DFT results

We ran PBEsol on HSE06 geometries on a defect pair of an arsenic dopant on a silicon site and a nitrogen dopant on a carbon site in 4H-silicon carbide (4H polytype, charge +1, spin 1/2, on the hexagonal site of C and the quasi-cubic site of Si, about Cs symmetry, nucleus: C with 4 Si at 1.88 to 1.89 Å, 4.69 Å from the atom with the most spin) and found that its ¹³C Fermi contact term a is 15.5 MHz, its dipolar ¹³C hyperfine coupling constant T (A∥ = a_iso + 2T) is 1.76 MHz and its Voronoi spin population of the atom is 0.018 electrons.